Computed values

Calculations on ScZn<sub>2</sub>In (Amm2) with r2SCAN meta-GGA yield a mean Bader charge (Sc) of 1.43 e, a mean Bader charge (Zn) of -0.42 e and a mean Bader charge (In) of -0.59 e. With r2SCAN+rVV10, we obtain for YPSe<sub>4</sub> (P2<sub>1</sub>/c) a mean Bader charge (Y) of 1.96 e, a mean Bader charge (P) of 0.51 e and a mean Bader charge (Se) of -0.62 e. With r2SCAN meta-GGA, we obtain for YAgIn (Pnma) a mean Bader charge (Y) of 1.66 e, a mean Bader charge (Ag) of -1.05 e and a mean Bader charge (In) of -0.61 e. Calculations on FeSiF6 (P-1, triclinic) with r2SCAN+U yield a mean Bader charge (Fe) of 1.67 e, a mean Bader charge (Si) of 3.42 e and a mean Bader charge (F) of -0.85 e. With r2SCAN meta-GGA, we obtain for HfRuSn (P-62m) a mean Bader charge (Hf) of 1.57 e, a mean Bader charge (Ru) of -1.42 e and a mean Bader charge (Sn) of -0.14 e. Calculations on CuAgAu<sub>3</sub> (C2/m) with r2SCAN meta-GGA yield a mean Bader charge (Cu) of 0.37 e, a mean Bader charge (Ag) of 0.19 e and a mean Bader charge (Au) of -0.19 e. Calculations on Ba2YSnO6 (Fm-3m, cubic) with r2SCAN meta-GGA yield a mean Bader charge (Ba) of 1.59 e, a mean Bader charge (Y) of 2.20 e, a mean Bader charge (Sn) of 2.56 e and a mean Bader charge (O) of -1.32 e. With r2SCAN meta-GGA, we obtain for Ba2AgAu4Ga3 (P-4m2) a mean Bader charge (Ba) of 1.35 e, a mean Bader charge (Ag) of -0.10 e, a mean Bader charge (Au) of -0.90 e and a mean Bader charge (Ga) of 0.33 e. With r2SCAN meta-GGA, we obtain for TbZnPO (R-3m) a mean Bader charge (Tb) of 2.07 e, a mean Bader charge (Zn) of 0.65 e, a mean Bader charge (P) of -1.31 e and a mean Bader charge (O) of -1.41 e. Calculations on Ba<sub>2</sub>Ag<sub>3</sub>Zn<sub>4</sub>Sn (P-4m2) with r2SCAN meta-GGA yield a mean Bader charge (Ba) of 1.26 e, a mean Bader charge (Ag) of -0.60 e, a mean Bader charge (Zn) of -0.07 e and a mean Bader charge (Sn) of -0.43 e. Calculations on Nb<sub>6</sub>AlSb (Pm-3) with r2SCAN meta-GGA yield a mean Bader charge (Nb) of 0.21 e, a mean Bader charge (Al) of -0.01 e and a mean Bader charge (Sb) of -1.23 e. Calculations on YAg<sub>2</sub>Al<sub>2</sub> (I4/mmm) with r2SCAN meta-GGA yield a mean Bader charge (Y) of 1.75 e, a mean Bader charge (Ag) of -2.03 e and a mean Bader charge (Al) of 1.15 e.